Crystal & Symmetry & System & Method & Result \\
\hline
SrSc4Zn5 & P4/mmm & (110) surface, 9.6 Å film & r2SCAN+SOC & E$_{vac}$ − E$_F$ 3.49 eV \\
Mg$_2$CdS$_2$Se(100) & Cmc2$_1$ & 12.3 Å thick & HISS & E$_{vac}$ − E$_{VBM}$ 7.17 eV \\
La3Bi2Te & Immm & neutral H interstitial, 30-atom cell & r²SCAN & density of states within about 0.4 eV of the Fermi energy 0.371 states/eV per atom \\
Ti$_4$RuAlN$_2$(11$\bar{2}$0) & P$\bar{6}$m2 & 4.4 Å thick & r²SCAN & density of states within about 0.2 eV of the Fermi energy 0.725 states/eV per atom \\